We ran r2SCAN0 on Ba4BiTeSBr (space group I-4m2, no. 119) and found that its calculated Eg is 1.88 eV. When La5Ag (space group P4/mmm) (+1% biaxial strain in the (110) plane) is calculated with MS-B86bl, the DOS within ~0.2 eV of EF is 1.508 states/eV per atom, the strain energy is 0.632 meV/atom and the average in-plane stress (tensile positive) is 0.336 GPa.